{"formula": "cubic zinc monosulfide", "case": "complex of Al replacing Zn and a Zn vacancy, charge -1, atom: S with 3 Zn at 2.26 Å, 2.2 Å from the defect", "xc": "PBEsol ΔSCF on r2SCAN geometries", "remark": "such values missed their lab check, which had only other elements", "S 2p binding energy shift with respect to the pristine bulk [eV]": -1.22}
{"formula": "CuAu-I ordered InGaAs2", "sg": "P-4m2", "case": "S on As's site next to a vacancy of As, In and Ga in alternate (001) planes (the real alloy is mostly random), charge 0, atom: S with 2 Ga at 2.41 to 2.42 Å and 1 In at 2.58 Å, part of the defect", "xc": "r2SCAN ΔSCF", "remark": "such values missed their lab check, which had only other elements; one k-point can split like atoms by about 0.3 eV", "S 2p core-level binding energy shift relative to substitutional S on the As site in charge state +1 [eV]": -0.64, "initial-state S 2p binding-energy shift with respect to the S_As defect with charge +1 [eV]": -0.73, "final-state screening term in ΔEB(S 2p) relative to S_As(q = +1) [eV]": 0.09}
{"formula": "wurtzite gallium mononitride", "case": "complex of Be replacing Ga and S replacing N, charge 0, atom: S with 1 Be at 2.14 Å and 3 Ga at 2.24 to 2.25 Å, part of the defect", "xc": "HSE06 ΔSCF on r2SCAN geometries", "remark": "such values missed their lab check, which had only other elements", "S 2p core-level binding energy shift relative to substitutional S on the N site in charge state +1 [eV]": -0.76}
{"formula": "cubic boron nitride", "case": "complex of Be replacing B and S replacing N, charge 0, atom: S with 3 B at 1.77 Å and 1 Be at 1.85 Å, part of the defect", "xc": "PBEsol ΔSCF on r2SCAN geometries", "remark": "such values missed their lab check, which had only other elements", "S 2p core-level binding energy shift relative to substitutional S on the N site in charge state +1 [eV]": -1.43}
{"formula": "2H-moly disulfide", "sg": "P6₃/mmc, No. 194", "case": "complex of Se replacing S and a H interstitial, 2H polytype, at the measured lattice, charge +1, atom: S with 1 H at 1.37 Å and 3 Mo at 2.37 Å, 1.4 Å from the defect", "xc": "PBEsol ΔSCF on r2SCAN geometries", "remark": "such values missed their lab check, which had only other elements", "S 2p binding energy shift with respect to the pristine bulk [eV]": 1.98}